Simulation summary

According to r2SCAN, LaNb3O9 (space group Pnma, no. 62) has an energy of formation of -3.10 eV/atom.
According to r2SCAN, ErPdGa2 (space group Cmcm, no. 63) has an energy of formation of -0.86 eV/atom.
According to r2SCAN, Sc3ZrCo2Ga2 (space group Pn-3m, no. 224) has an energy of formation of -0.50 eV/atom.
According to r2SCAN+rVV10, Pb11In6SnTe12I6 (space group P2, no. 3) has an energy of formation of -0.46 eV/atom.